DFT results

the gas-phase reaction cyclo[C(CHCH2)CHCHCHCHCH] → cyclo[C(CCH)CHCHCHCHCH] + H2 by CCSD(T)//PBE0-D3(BJ) (remark: not checked against measurements) -> molar reaction enthalpy at 298 K 171.4 kJ/mol
the gas-phase reaction MoCl5 + cyclo[OSiH2OSiH2OSiH2] → Mo(OSiH2OSiH2OSiH2Cl)Cl4, second reactant: a molecular model of a siloxane ring of three Si; surface modeled: silica by PW6B95-D3(BJ)//ωB97X-D3(BJ) (remark: not checked against measurements; the new group bends back onto the metal, which a surface may not allow; the bond is only partly broken in the product) -> ΔH of reaction at 298 K -51.0 kJ/mol
gas-phase reaction MoO2F2 → MoO2F + F by ωB97M-V//PBE0-D3(BJ) in PySCF -> molar reaction enthalpy at 298 K 542.6 kJ/mol
oxidative addition IrCl(CO)2(g) + Si2H6(g) → Ir(SiH3)2Cl(CO)2(g) by r²SCAN-D4//ωB97X-D3(BJ) (remark: the same calculation in ωB97M-V missed its lab check on transition metals' reaction enthalpies) -> ΔH of reaction at 298 K -146.5 kJ/mol